First-principles data

Calculations on tetragonal CsTlPbBi<sub>2</sub> in I-4m2 with r²SCAN+rVV10 yield a V<sub>zz</sub> at the Pb nucleus of -3.37 ×10²¹ V/m², a Pb-site field-gradient asymmetry parameter of 0.00, a V<sub>zz</sub> at the Bi nucleus of 41.3 ×10²¹ V/m², a Bi-site field-gradient asymmetry parameter of 0.47, an abs(C<sub>Q</sub>) for Bi of 421 MHz and a highest ν<sub>NQR</sub>(Bi) of 69.0 MHz.